First-principles data

1. Hf4C2SbTe (space group P-6m2), substitutional Si on the C site, 1 in every 8 substituted: PBEsol DOS near E_F (about ±0.4 eV) 0.340 states/eV per atom
2. CoNi2 (space group Immm), (001) slab, thickness t = 3.7 Å: MEAM (force field) specific surface energy 2.09 J/m2
3. Ba2Ta2O7 (space group C2/m): MACE-MPA-0 (machine-learned potential) (remark: without LO-TO splitting) top zone-centre optical mode 876 cm-1
4. Nb3TaC3 (space group Cmcm): HSEsol volume per atom 12.1 Å3/atom
5. BaSrCuGe (space group R3m), (11-20) slab, thickness t = 10.8 Å: EV93 WF 2.37 eV
6. K4MnCl6 (space group Im-3m), substitutional Br on the Cl site, 1 in every 18 substituted: SevenNet-0+D3(BJ) (machine-learned potential) substitution energy E_sub 0.33 eV
7. Te (space group P3121), (0001) surface, 6.0 Å film: r²SCAN specific surface energy 0.29 J/m2
8. In8As7Sb (space group R3), P substituting for As (site 3 of 3), 1 in 14: r²SCAN cell parameter a 10.65 Å, unit-cell parameter c 13.01 Å, average nearest-neighbor distance at the 4-coordinate dopant site 2.625 Å, volume change per atom -0.654 %
9. SrRh2SiAs (space group I4mm): r²SCAN volume per atom 18.5 Å3/atom
10. Sn2SbSe4 (space group Fdd2), (100) slab, thickness t = 3.5 Å: PBEsol (remark: doubtful) WF 5.09 eV
11. Rb3PoH (space group R-3m), neutral vacant H site, supercell size: 35 atoms: r²SCAN net μ_spin per cell 1 μB, largest local magnetic moment (spin contribution) 0.021 μB
12. Fe4Ni5 (space group I4/mmm), (100) slab, thickness t = 11.3 Å: PBEsol DOS near E_F (about ±0.2 eV) 1.092 states/eV per atom, DOS spin polarization near E_F -66.81 %, largest local magnetic moment (spin contribution) 2.935 μB
13. MnPd14Ga (space group P4/mmm), neutral N interstitial, supercell size: 32 atoms: HSE06 DOS near E_F (about ±0.4 eV) 0.543 states/eV per atom, DOS spin polarization near E_F -34.59 %, net μ_spin per cell 13.92 μB, largest local magnetic moment (spin contribution) 4.448 μB
14. CaPd2GeSi (space group I4mm): PET-OMAD-S (machine-learned potential) Hill shear modulus 34.48 GPa, Hill-averaged Young's modulus 92.61 GPa, C11 144.0 GPa, C12 52.27 GPa, C13 87.44 GPa, C33 158.4 GPa
15. Zr2Co2Sn (space group P4/mbm), (101) slab, thickness t = 11.9 Å: r2SCAN+rVV10 WF 3.67 eV
16. CuSn4 (space group P4/nbm), (101) slab, thickness t = 8.6 Å: PBEsol (remark: doubtful) DOS near E_F (about ±0.2 eV) 0.394 states/eV per atom